[PBEsol ΔSCF on r²SCAN+rVV10 geometries] bare Ni(111) slab, Cl atom (bonded to 3 Ni of the surface) of the adsorbed product of the step MoO2Cl2 → MoO2Cl* + Cl*, coverage 1.20 per nm² (remark: its lab check passed, but had no case like this; the product may have lower forms): Cl 2p3/2 BE (vs. E_F, one-point calibration to experiment) = 198.59 eV
[PBEsol ΔSCF on r²SCAN+rVV10 geometries] bare CoSi2(111), ending in a Si-Co-Si trilayer, Cl atom (bonded to Si of the surface) of reacted WOCl4 (split into Cl2OW (on Co and Si), Cl (on Si) and Cl (on Co and Si)), coverage 0.91 per nm² (remark: its lab check passed, but had no case like this; other products may be lower): Cl 2p3/2 BE (vs. E_F, one-point calibration to experiment) = 199.07 eV
[r²SCAN ΔSCF on r²SCAN+rVV10 geometries] bare Co(0001) slab, Cl atom (bonded to 3 Co of the surface; one of 2 alike) of the adsorbed product of the step SiH2Cl* → SiH2* + Cl* (earlier: SiH2Cl2 dissociates at its bond to Cl), coverage 1.19 per nm² (remark: its lab check passed, but had no case like this; the product may have lower forms): Cl 2p3/2 BE (vs. E_F, one-point calibration to experiment) = 198.64 eV
[HSE06 ΔSCF on r²SCAN+rVV10 geometries] bare monoclinic HfO2(-111), Cl atom (bonded to 2 Hf of the surface) of reacted SOCl2 (split into ClOS (on Hf and O) and Cl (on Hf)), coverage 0.76 per nm² (remark: its lab check passed, but had no case like this; other products may be lower): BE(Cl 2p3/2) relative to E_vac of the surface prior to adsorption (single-line experimental calibration) = 203.58 eV